DFT results

formula, symmetry, system, method, result, experiment
B₃Al₃As₃Bi₂Sb, #8, -, MACE-MPA-0 (machine-learned potential), softest optical mode frequency at q = 0 (negative if unstable) 70.56 cm⁻¹, -
ordered Hg₀.₅Zn₀.₅S, #186, "ε_[11-20] = +1.6%, uniaxial", DFT (PBEsol), softest optical mode frequency at q = 0 (negative if unstable) 24.69 cm⁻¹, -
K₂CO₃, #194, -, DFT (PBE), softest optical mode frequency at q = 0 (negative if unstable) 44.06 cm⁻¹; average ε∞ 2.260; long-wavelength index of refraction (isotropic average) 1.503; birefringence n∥ − n⊥ relative to the optic axis -0.140, K2CO3 (phase not stated): refractive index 1.531 (anisotropic crystal)
ordered Hf₀.₅Zr₀.₅, #187, -, DFT (PBEsol), softest optical mode frequency at q = 0 (negative if unstable) 80.24 cm⁻¹, -
ordered MgSe₀.₇₅Te₀.₂₅, #156, -, DFT (PBEsol), softest optical mode frequency at q = 0 (negative if unstable) 32.72 cm⁻¹, -
CsKAgScCl₆, #216, -, PET-OMAD-S (machine-learned potential), softest optical mode frequency at q = 0 (negative if unstable) -40.59 cm⁻¹, -
InScO₃, #194, lattice fixed to that of InGaO₃, PET-OMat-S (machine-learned potential), softest optical mode frequency at q = 0 (negative if unstable) 69.22 cm⁻¹, -
Au2AgSn, Amm2, -, MACE-MPA-0 (machine-learned potential), softest optical mode frequency at q = 0 (negative if unstable) 27.52 cm⁻¹, -